First-principles data

| formula | symmetry | method | result |
|---|---|---|---|
| LiAl2Se3Br | #8 | DFT-PBEsol | highest effective piezoelectric constant e33 along any direction 0.14 C/m²; maximum d33 over all orientations 5.8 pC/N; maximum piezoelectric voltage constant g33 over all directions 97.5 mV m/N; highest shear piezoelectric constant d of any crystal cut 11.4 pC/N; dh 3.9 pC/N; maximum thickness-extensional electromechanical coupling coefficient k_t² 0.8 % |
| defect wurtzite C2HN3 | - | DFT-PBEsol | highest effective piezoelectric constant e33 along any direction 1.54 C/m²; maximum d33 over all orientations 2.4 pC/N; maximum piezoelectric voltage constant g33 over all directions 30.2 mV m/N; highest shear piezoelectric constant d of any crystal cut 4.3 pC/N; dh 2.4 pC/N; maximum thickness-extensional electromechanical coupling coefficient k_t² 4.5 % |
| LiInI4 | I-4 | DFT (LDA) | highest effective piezoelectric constant e33 along any direction 0.10 C/m²; maximum d33 over all orientations 6.7 pC/N; maximum piezoelectric voltage constant g33 over all directions 115.4 mV m/N; highest shear piezoelectric constant d of any crystal cut 21.8 pC/N; dh 0.0 pC/N; maximum thickness-extensional electromechanical coupling coefficient k_t² 0.7 % |
| sodium nitrate (NaNO3) | #9 | DFT-PBEsol | highest effective piezoelectric constant e33 along any direction 0.36 C/m²; maximum d33 over all orientations 12.6 pC/N; maximum piezoelectric voltage constant g33 over all directions 232.6 mV m/N; highest shear piezoelectric constant d of any crystal cut 20.8 pC/N; dh 8.7 pC/N |
| K2TeS2 | Imm2 | DFT-r2SCAN | highest effective piezoelectric constant e33 along any direction 1.71 C/m²; maximum d33 over all orientations 78.9 pC/N; maximum piezoelectric voltage constant g33 over all directions 309.7 mV m/N; highest shear piezoelectric constant d of any crystal cut 107.6 pC/N; dh 69.8 pC/N; maximum thickness-extensional electromechanical coupling coefficient k_t² 50.7 % |
| Ba(BH4)Br | #160 | DFT-r2SCAN | highest effective piezoelectric constant e33 along any direction 0.26 C/m²; maximum d33 over all orientations 20.0 pC/N; maximum piezoelectric voltage constant g33 over all directions 278.3 mV m/N; highest shear piezoelectric constant d of any crystal cut 19.8 pC/N; dh 10.8 pC/N; maximum thickness-extensional electromechanical coupling coefficient k_t² 4.3 % |